DFT results

We ran HSE06 on monoclinic Ta₂Nb₂Pt (Cm) (+2.4% uniaxial strain parallel to [010]) and found that its calculated band-gap energy is 0.0 eV.
We ran WC on rhombohedral SrCaPt₃Zn (R3m) (under an applied pressure of 15 GPa) and found that its calculated band-gap energy is 0.0 eV.
When orthorhombic Mg₂AlSi (Amm2) (at the lattice parameters of Mg₂GaSi) is calculated with HSE06, the calculated band-gap energy is 0.0 eV.
We ran HSE06 on hexagonal CuMgAs (P6₃mc) (remark: doubtful) and found that its calculated band-gap energy is 0.6 eV.
When rhombohedral Ga₃AlPAs₃ (R3m) (under an applied pressure of 6 GPa) is calculated with r2SCAN, the calculated band-gap energy is 1.6 eV.
When monoclinic KI₂ (C2/m) is calculated with B1WC, the calculated band-gap energy is 2.9 eV.
We ran ωB97X on CsLiZnSe2 (I-4m2) and found that its calculated band-gap energy is 7.3 eV.
We ran r2SCAN on monoclinic AlInGaBAs₄ (Pm) (under an applied pressure of 3 GPa) and found that its calculated band-gap energy is 0.6 eV.
When SnCd2Zn3Te6 (P3m1) is calculated with GW (G0W0 from r²SCAN), the calculated band-gap energy is 1.3 eV.
When rhombohedral ordered Mg₀.₄Cd₀.₆Se (R-3m) is calculated with PBEsol (remark: doubtful: the gap is so narrow that the bands may be crossed or inverted), the calculated band-gap energy is 0.0 eV.
When tetragonal Ni₂AuZn₃ (P4/mmm) (at the lattice parameters of Ni₂AuCu₃) is calculated with PBEsol, the calculated band-gap energy is 0.0 eV.
When tetragonal CsNaLi₂Te₂ (P4mm) is calculated with HSEsol, the calculated band-gap energy is 2.5 eV.